Computed values

non-crystalline silicon yttrium oxide (Si₀.₆₃Y₀.₃₇O₁.₈₁₅); r2SCAN+rVV10 (remark: a learned potential made the glass); mass density 3.45 g/cm3
non-crystalline Se-Sb (43 at.% Sb, balance Se); r2SCAN+rVV10 (remark: a learned potential made the glass); mass density 5.30 g/cm3
non-crystalline Se-Ge (28 at.% Ge, balance Se); r2SCAN+rVV10 (remark: a learned potential made the glass); mass density 4.188 g/cm3; E-modulus 14.617 GPa; average coordination number 2.563; bond length (mean) 2.378 angstrom; formation energy per atom -0.169 eV atom⁻¹
non-crystalline Te-Ge-Si-S (25 at.% Ge, 18 at.% Si and 18 at.% S, balance Te); r2SCAN+rVV10 (remark: a learned potential made the glass); mass density 4.198 g/cm3; E-modulus 20.457 GPa; average coordination number 2.853; bond length (mean) 2.511 angstrom; formation energy per atom -0.117 eV atom⁻¹